First-principles data

vdW-DF3-opt2 gives CsSbCl4 (space group C2/m) a density of 3.65 g/cm³ and an energy above competing phases of 9 meV/atom.
r2SCAN predicts that Pd9WMg2 (space group P4/mmm) has a density of 10.91 g/cm³, an energy above competing phases of 14 meV/atom, a cohesive energy of 4.37 eV/atom and a states at Fermi level of 0.50 per eV per atom.
In the lab, BaAl2O4 (P63) shows a density of 3.99 g/cm³. r2SCAN+rVV10 gives BaAl2O4 (space group P6322) a density of 4.11 g/cm³, an energy above competing phases of -13 meV/atom and a cohesive energy of 6.38 eV/atom.
r2SCAN+rVV10 predicts that InBiTe (space group Pbam) has a density of 7.17 g/cm³, an energy above competing phases of -15 meV/atom and a cohesive energy of 2.87 eV/atom.
r2SCAN predicts that MnNi4Al3 (space group R-3m) has a density of 6.49 g/cm³, an energy above competing phases of 10 meV/atom, a cohesive energy of 4.66 eV/atom and a states at Fermi level of 0.55 per eV per atom.
r2SCAN+rVV10 gives PbCs4Cl6 (space group R-3c) a density of 3.89 g/cm³, an energy above competing phases of -1 meV/atom and a cohesive energy of 3.39 eV/atom.
r2SCAN gives MgAl28O42 (space group R-3) (no spin) a density of 3.92 g/cm³ and a cohesive energy of 6.26 eV/atom.
r2SCAN+rVV10 gives NdTlS2 (space group R-3m) a density of 6.19 g/cm³ and an energy above competing phases of -10 meV/atom.
r2SCAN predicts that Ir5La7 (space group C2/m) has a density of 9.57 g/cm³, an energy above competing phases of 9 meV/atom, a cohesive energy of 6.01 eV/atom and a states at Fermi level of 0.60 per eV per atom.
r2SCAN predicts that Zr16In8ON7 (space group P-3m1) (no spin) has a density of 7.41 g/cm³, a cohesive energy of 5.84 eV/atom and a states at Fermi level of 0.411 per eV per atom.
r2SCAN+rVV10 gives Sb2AsSe2 (space group C2/m) a density of 5.93 g/cm³, an energy above competing phases of -4 meV/atom and a cohesive energy of 3.00 eV/atom.
r2SCAN+rVV10 predicts that HgYCsTe3 (space group Cmcm) has a density of 6.08 g/cm³, an energy above competing phases of -26 meV/atom and a cohesive energy of 3.42 eV/atom.
r2SCAN predicts that HfBa2O4 (space group I4/mmm) (spin-unpolarized) has a density of 7.34 g/cm³ and a cohesive energy of 6.54 eV/atom.
r2SCAN gives WNb12Bi3O36 (space group P1) a density of 6.20 g/cm³ and a cohesive energy of 6.31 eV/atom.
As measured, MgSiO3 (enstatite, Pbca) has a density of 3.19 g/cm³ (initial density before shock). r2SCAN gives post-perovskite magnesium metasilicate a density of 4.11 g/cm³, an energy above competing phases of 249 meV/atom and a cohesive energy of 5.79 eV/atom.
r2SCAN predicts that AlCuTeS (space group Cc) has a density of 4.63 g/cm³, an energy above competing phases of 45 meV/atom and a cohesive energy of 3.83 eV/atom.
r2SCAN gives InGd3N (space group Pm-3m) a density of 8.60 g/cm³, an energy above competing phases of -76 meV/atom, a cohesive energy of 4.93 eV/atom and a states at Fermi level of 0.31 per eV per atom.
r2SCAN+rVV10 gives RuAs3O7 (space group Cmcm) a density of 5.28 g/cm³, an energy above competing phases of 184 meV/atom, a cohesive energy of 4.35 eV/atom and a states at Fermi level of 0.13 per eV per atom.
r2SCAN gives Au4Pd4Sc (space group I4/mmm) a density of 14.17 g/cm³, an energy above competing phases of 7 meV/atom, a cohesive energy of 4.25 eV/atom and a states at Fermi level of 0.33 per eV per atom.
r2SCAN+rVV10 gives Sn5Ag6Dy3 (space group Immm) a density of 9.36 g/cm³, an energy above competing phases of 38 meV/atom and a states at Fermi level of 0.24 per eV per atom.
r2SCAN+rVV10 gives SnCo2As (space group P21/c) a density of 8.99 g/cm³, an energy above competing phases of 3 meV/atom, a cohesive energy of 4.24 eV/atom and a states at Fermi level of 0.13 per eV per atom.
r2SCAN predicts that Y3C2 (space group P-3m1) has a density of 4.54 g/cm³, an energy above competing phases of 10 meV/atom, a cohesive energy of 5.94 eV/atom and a states at Fermi level of 0.32 per eV per atom.
As measured, FeVO4 (P-1) has a density of 3.6 g/cm³. r2SCAN+U predicts that iron vanadate-IV has a density of 4.76 g/cm³ and an energy above competing phases of 31 meV/atom.
r2SCAN+rVV10 gives PbSc2O2 (space group I4/mmm) a density of 6.35 g/cm³, an energy above competing phases of 36 meV/atom, a cohesive energy of 6.16 eV/atom and a states at Fermi level of 0.18 per eV per atom.